Calculated properties

Within r2SCAN meta-GGA, Al₃Ag₃Sr (space group P2₁/m) is found to have a real part of the dielectric constant at a wavelength of 633 nm of -9.1 and an imaginary dielectric function ε2(633 nm) of 21.
RhY₂GeSi (space group C2/m) was studied in r2SCAN meta-GGA, where its real part of the dielectric constant at a wavelength of 633 nm equals 2.2 and its imaginary dielectric function ε2(633 nm) equals 16.
Cu3AsSe2S2 (space group C2) was studied in r2SCAN meta-GGA, where its real part of the dielectric constant at a wavelength of 633 nm equals 8.3 and its imaginary dielectric function ε2(633 nm) equals 6.7.
Within r2SCAN meta-GGA, GaAgSr (space group Pnma) is found to have a real part of the dielectric constant at a wavelength of 633 nm of -1.3 and an imaginary dielectric function ε2(633 nm) of 18.
Within r2SCAN meta-GGA, RhCa₄ (space group I4₁/amd) is found to have a real part of the dielectric constant at a wavelength of 633 nm of -5.2 and an imaginary dielectric function ε2(633 nm) of 6.4.
Within r2SCAN meta-GGA, Pt₉Zr₂Sc (space group P4/mmm) is found to have a real part of the dielectric constant at a wavelength of 633 nm of 14 and an imaginary dielectric function ε2(633 nm) of 35.
Au₄Ag₂MgSr (space group R-3m) was studied in r2SCAN meta-GGA, where its real part of the dielectric constant at a wavelength of 633 nm equals -14 and its imaginary dielectric function ε2(633 nm) equals 14.
Within r2SCAN meta-GGA, AlAu₄Ag (space group Cmmm) is found to have a real part of the dielectric constant at a wavelength of 633 nm of -16 and an imaginary dielectric function ε2(633 nm) of 9.2.
Within r2SCAN meta-GGA, Be₂Co₃Ge (space group P-3m1) is found to have a real part of the dielectric constant at a wavelength of 633 nm of -2.3 and an imaginary dielectric function ε2(633 nm) of 21.
tantalum disulfide (space group C2/m) was studied in r2SCAN+rVV10, where its real part of the dielectric constant at a wavelength of 633 nm equals -3.0 and its imaginary dielectric function ε2(633 nm) equals 11.
Within r2SCAN meta-GGA, Ca2ScHfAs4 (space group P2/m) is found to have a real part of the dielectric constant at a wavelength of 633 nm of 4.2 and an imaginary dielectric function ε2(633 nm) of 10.
Au₂Y (space group I4/mmm) was studied in r2SCAN meta-GGA, where its real part of the dielectric constant at a wavelength of 633 nm equals 0.52 and its imaginary dielectric function ε2(633 nm) equals 21.
Zn₂Mg₃Ba (space group C2/m) was studied in r2SCAN meta-GGA, where its real part of the dielectric constant at a wavelength of 633 nm equals -11 and its imaginary dielectric function ε2(633 nm) equals 17.
AlCr₆Si (space group Pm-3) was studied in r2SCAN meta-GGA, where its real part of the dielectric constant at a wavelength of 633 nm equals 5.2 and its imaginary dielectric function ε2(633 nm) equals 28.
PdFeNb₂ (space group P4/mmm) was studied in r2SCAN meta-GGA, where its real part of the dielectric constant at a wavelength of 633 nm equals -4.6 and its imaginary dielectric function ε2(633 nm) equals 22.
Within r2SCAN meta-GGA, CuRhScY (space group F-43m) is found to have a real part of the dielectric constant at a wavelength of 633 nm of -1.2 and an imaginary dielectric function ε2(633 nm) of 9.7.